Computed values

formula; space group; system; theory; lowest zone-centre optic mode frequency (negative when imaginary) [cm⁻¹]
Cl3 P3 Sb4; Cm; -; MACE-MPA-0 (machine-learned potential); 32.60
O4 Si1 Sn1; Cmmm; on the lattice of SnGeO4; PET-OMat-S (machine-learned potential); 156.9
Fe5Co6Pt2Ni; P4mm; -; EAM (force field); 50.30
C1 Hf1 N5 W5; P3m1; -; PET-OMAD-S (machine-learned potential); 32.88